DFT results

Sc4GeTe3 in I4/mmm, #139; r²SCAN; average Bader charge of Sc 1.55 e; average Bader charge of Ge -1.95 e; average Bader charge of Te -1.42 e
NaPdPu2S4 in Cmcm, #63; r²SCAN; average Bader charge of Na 0.89 e; average Bader charge of Pd 0.00 e; average Bader charge of Pu 1.81 e; average Bader charge of S -1.13 e
Y2RhSn in P21/m, #11; r²SCAN; average Bader charge of Y 1.60 e; average Bader charge of Rh -1.94 e; average Bader charge of Sn -1.26 e
La2Pd4CuSn3 in P-4m2, #115; r²SCAN; average Bader charge of La 1.62 e; average Bader charge of Pd -0.88 e; average Bader charge of Cu -0.06 e; average Bader charge of Sn 0.12 e
Rb2MgZnBi2 in Ibam; r2SCAN+rVV10; average Bader charge of Rb 0.71 e; average Bader charge of Mg 1.50 e; average Bader charge of Zn 0.25 e; average Bader charge of Bi -1.58 e
Ba2PtAg3Sn4 in P-4m2, #115; r²SCAN; average Bader charge of Ba 1.30 e; average Bader charge of Pt -1.12 e; average Bader charge of Ag -0.50 e; average Bader charge of Sn 0.00 e
NiPd8Ag2 in C2/m; r²SCAN; average Bader charge of Ni 0.46 e; average Bader charge of Pd -0.09 e; average Bader charge of Ag 0.13 e
Y4MgRh2Cu in P4/mmm, #123; r²SCAN; average Bader charge of Y 1.47 e; average Bader charge of Mg 0.80 e; average Bader charge of Rh -2.75 e; average Bader charge of Cu -1.18 e
melilite-type Ba2FeGe2O7; r2SCAN+U; average Bader charge of Ba 1.65 e; average Bader charge of Fe 1.43 e; average Bader charge of Ge 2.40 e; average Bader charge of O -1.36 e
K3GaO3 in C2/m, #12; r²SCAN; average Bader charge of K 0.82 e; average Bader charge of Ga 1.77 e; average Bader charge of O -1.41 e
Mg5GaAl2 in Cmcm, #63; r²SCAN; average Bader charge of Mg 1.19 e; average Bader charge of Ga -1.67 e; average Bader charge of Al -2.13 e
Sr2RhAg2 in C2/m, #12; r²SCAN; average Bader charge of Sr 1.31 e; average Bader charge of Rh -1.08 e; average Bader charge of Ag -0.77 e
Mg14HfZn in P-6m2, #187; r²SCAN; average Bader charge of Mg 0.63 e; average Bader charge of Hf -6.29 e; average Bader charge of Zn -2.27 e
YRh2Ge in I4/mmm, #139; r²SCAN; average Bader charge of Y 1.61 e; average Bader charge of Rh -0.76 e; average Bader charge of Ge -0.09 e
CaBi6O4(AsO4)4 in P-1, #2; r²SCAN; average Bader charge of Ca 1.66 e; average Bader charge of Bi 2.03 e; average Bader charge of As 2.81 e; average Bader charge of O -1.25 e
Hf4Rh2In5 in P2/m, #10; r²SCAN; average Bader charge of Hf 1.43 e; average Bader charge of Rh -1.65 e; average Bader charge of In -0.48 e